Computed values

Calculations on 4H-SiC (P63mc) with a substitutional Cd concentration of 3.0×10²¹/cm³ (6.25% of Si lattice sites) (neutral dopant in a periodic supercell, hexagonal site with 4 C neighbors, undoped r2SCAN lattice parameters, 3m site symmetry, without SOC) with TASK on r2SCAN geometries (remark: not checked against measurements; another form is close in energy, and other methods may prefer it; the valence band edge is ill-defined) yield a calculated mean energy of the lowest minority-spin impurity band in the gap (above the valence band edge) of 0.37 eV, a calculated bottom of the lowest minority-spin impurity band in the gap (above the valence band edge) of 0.02 eV, a calculated top of the lowest minority-spin impurity band in the gap (above the valence band edge) of 1.21 eV, a filling of the lowest minority-spin impurity band in the gap of 79 %, a share on Cd of the lowest minority-spin impurity band in the gap of 21 % and a share on Cd's neighbors of the lowest minority-spin impurity band in the gap of 45 %.
With TASK on r2SCAN geometries, we obtain for Sn-doped GaN (P63mc, 1.39% of N sites substituted, 6.1×10²⁰ cm⁻³) (regularly spaced neutral dopants, constrained to the pristine r2SCAN cell, no SO coupling) (remark: not checked against measurements) a calculated mean energy of the lowest minority-spin impurity band in the gap (above the valence band edge) of 1.40 eV, a calculated bottom of the lowest minority-spin impurity band in the gap (above the valence band edge) of 1.36 eV, a calculated top of the lowest minority-spin impurity band in the gap (above the valence band edge) of 1.42 eV, a filling of the lowest minority-spin impurity band in the gap of 100 %, a share on Sn of the lowest minority-spin impurity band in the gap of 34 % and a share on Sn's neighbors of the lowest minority-spin impurity band in the gap of 22 %.